With SevenNet-0 (machine-learned potential), we obtain for marcasite FeS₂ (#58) a formation energy of -0.53 eV per atom. Experiment gives it a formation enthalpy of -40.5 kcal/mol (marcasite, 298 K). Calculations on monoclinic O₈Ti₃W (#12) with r²SCAN yield a formation energy of -3.01 eV per atom. Calculations on rhombohedral KSScTe (#160) with LAK yield a formation energy of -1.67 eV per atom. Calculations on hexagonal PdSe₂ (#194) with GGA-PBEsol (remark: doubtful: it includes the strain energy of another functional's geometry) yield a formation energy of -0.06 eV per atom. With GGA-PBEsol, we obtain for tetragonal CdI₆PbRb₂ (#123) a formation energy of -1.08 eV per atom. With PBE+U, we obtain for monoclinic MnO₆Sr₂V (#12) a formation energy of -2.73 eV per atom. Calculations on monoclinic B₂Be₂Cr₅Tm₂ (#12) with GGA-PBE yield a formation energy of 0.09 eV per atom. With SevenNet-l3i5 (machine-learned potential), we obtain for hexagonal Ag₄CSSr (#187) a formation energy of 0.41 eV per atom. With GGA-PBEsol, we obtain for tetragonal KO₆Ti₂Y (#123) a formation energy of -3.11 eV per atom. Calculations on trigonal Mo₃Ni₂RuSi₃ (#156) with GGA-PBEsol (remark: doubtful: it includes the strain energy of another functional's geometry) yield a formation energy of -0.07 eV per atom. Calculations on trigonal Bi₂CdSi (#156) with MACE-MPA-0 (machine-learned potential) yield a formation energy of 0.28 eV per atom. With GGA-PBEsol, we obtain for monoclinic O₈Ti₃Zr (#6) a formation energy of -3.16 eV per atom. With r²SCAN, we obtain for tetragonal AlCl₂Pd₃Ti₂ (#119) (remark: doubtful: it includes the strain energy of another functional's geometry) a formation energy of -0.79 eV per atom. Calculations on rhombohedral S₄Se₃Zn₇ (#160) with GGA-PBEsol yield a formation energy of -0.74 eV per atom. Calculations on monoclinic BaNb₄O₁₂Sr (#10) with MACE-MPA-0+D3(BJ) (machine-learned potential) yield a formation energy of -2.93 eV per atom. Calculations on trigonal Cd₂MgO₆Zn₃ (#156) with DFT-LDA yield a formation energy of -1.70 eV per atom.